Calculated properties

EuB<sub>2</sub>O<sub>3</sub>F<sub>2</sub> [Pnc2] / DFT-r2SCAN (remark: the magnetic order is undecided) / net spin moment: 0.88 μB per atom
FeP2O7 [P21] / DFT-r2SCAN / net spin moment: 0.40 μB per atom
Y<sub>2</sub>CoZn [Pmn2<sub>1</sub>] / DFT-PBE / net spin moment: 0.00 μB per atom
NaAlH<sub>4</sub> [I4<sub>1</sub>/amd] / DFT-r2SCAN / net spin moment: 0.00 μB per atom
(ClO2)OsF6 [Pmmn] / r2SCAN+rVV10 / net spin moment: 0.00 μB per atom
Rh<sub>4</sub>PtGa<sub>12</sub> [Amm2] / DFT-r2SCAN / net spin moment: 0.00 μB per atom
BaNiF<sub>4</sub> [R3m] / DFT-r2SCAN (remark: the magnetic order is undecided) / net spin moment: 0.11 μB per atom
Ni<sub>3</sub>Si [I4/mmm] / DFT-r2SCAN / net spin moment: 0.00 μB per atom
KIF4 [P4/mbm] / PBE0 / net spin moment: 0.00 μB per atom
Na<sub>3</sub>Mo<sub>4</sub>O<sub>12</sub> [P4/mmm] / DFT-r2SCAN / net spin moment: 0.00 μB per atom
Rb<sub>2</sub>Na<sub>9</sub>LiO<sub>6</sub> [P-4m2] / DFT-r2SCAN / net spin moment: 0.00 μB per atom
LiAlOs<sub>2</sub>O<sub>8</sub> [Cmmm] / DFT-r2SCAN / net spin moment: 0.00 μB per atom
Ti<sub>3</sub>O [P6<sub>3</sub>/mcm] / DFT-PBEsol / net spin moment: 0.00 μB per atom
Re<sub>3</sub>C [P-3m1] / DFT-r2SCAN / net spin moment: 0.00 μB per atom
MgCdFe<sub>2</sub>S<sub>5</sub> [P3m1] / DFT-r2SCAN / net spin moment: 0.00 μB per atom
Co<sub>2</sub>(PO<sub>4</sub>)F [I4<sub>1</sub>/amd] / r2SCAN+U+rVV10 / net spin moment: 0.00 μB per atom